CsK3Se6 (Cm) was studied in GGA-PBEsol, where its crystallographic density Dx equals 3.878 g/cm^3, its avg. NN distance rNN equals 2.785 Å, its lattice parameter along the a axis equals 10.64 Å, its cell parameter along the b axis equals 7.623 Å, its c lattice constant equals 7.645 Å and its conventional-cell β equals 91.63 deg.
WSn2 (P6_222) was studied in GGA-PBEsol, where its crystallographic density Dx equals 12.16 g/cm^3, its avg. NN distance rNN equals 2.890 Å, its lattice parameter along the a axis equals 5.175 Å, its c lattice constant equals 7.442 Å and its average Sn-site bond length (10 nearest neighbors) equals 2.952 Å.
BaHf3O6 (R32) was studied in GGA-PBEsol, where its crystallographic density Dx equals 9.594 g/cm^3, its avg. NN distance rNN equals 2.096 Å, its lattice parameter along the a axis equals 5.944 Å, its c lattice constant equals 13.05 Å and its Hf-site bond distance averaged over the first neighbor shell equals 2.139 Å.
As measured, unstrained NiSbS (ullmannite, P213) has a density of 6.65 g/cm³ (specific gravity of mineral). Within GGA-PBEsol, ullmannite (NiSbS) (+0.8% biaxial strain in the (001) plane) is found to have a crystallographic density Dx of 6.944 g/cm^3, an avg. NN distance rNN of 2.396 Å, a shortest center-to-vertex distance in the S coordination polyhedron of 2.326 Å, a maximum distance from S to its first-shell neighbors of 2.560 Å and a strain perpendicular to the (001) plane of -0.536 %.